DFT results

| Crystal | System | Theory | Remark | Result |
|---|---|---|---|---|
| monoclinic (P21/c) Hf0.5Zr0.5O2 with Gd on 6.25% and Si on 3.12% of cation sites and compensating vacancies on 1.56% of O sites | stress-free, Zr15Hf14Gd2SiO63 SQS supercell, one configuration | HSE | - | mean static k value at fixed strain 17.9; minimum principal value of the static relative permittivity tensor at fixed strain 15.5; intermediate principal component of the static permittivity tensor (clamped) 18.3; largest principal static dielectric constant at fixed strain 20.1 |
| m-HfO2 | In incorporated on the Hf sublattice next to C incorporated on the O sublattice, charge 0, spin 1/2, on the O site with 3 Hf at a mean 2.08 Å, about C1 symmetry, nucleus: In with 5 O at 2.05 to 2.42 Å and 1 C at 2.10 Å, part of the defect, 2.1 Å from the atom with the most spin | HSE | the isotropic part lacks core polarization | isotropic hyperfine coupling constant a_iso for ¹¹⁵In -361 MHz; ¹¹⁵In dipolar hyperfine coupling T (A∥ = A_iso + 2T) 6.89 MHz |
| e + MoO2Cl2(THF) → MoO2Cl(THF) + Cl⁻ (dissociative attachment, gas phase) | thf: tetrahydrofuran | PBE0-D3(BJ)//ωB97X-D3(BJ) | not checked against measurements | thermochemical threshold Eth(0 K) -0.15 eV |
| a 2-atom Bi cluster on θ-TaN(0001), with a full layer of NH in the places of the next N | lowest form found, unreacted with the surface | GGA-PBEsol | the same calculation in r2SCAN+rVV10 missed its lab check; an idealized termination | energy released per atom on forming the adsorbed cluster from free gas-phase atoms (positive if exothermic) 1.69 eV |